First-principles data

r²SCAN+rVV10 predicts that one Cs atom on free-standing monolayer h-BN with a six-atom hole (one ring) whose 6 rim atoms each carry one H (at the transition state for passing through) has a shortest Cs–N distance d_min of 3.03 Å and a sheet distortion energy (E_dist) of 2.15 eV.